Task: estimate the PBEsol+SOC result for Ta2VO6 [P42/mnm] (+3% biaxial strain in the (001) plane) (remark: not the ground state).
Answer: maximum site-projected spin moment 2.332 Bohr magnetons and highest atom-resolved orbital moment mL in absolute value 0.061 Bohr magnetons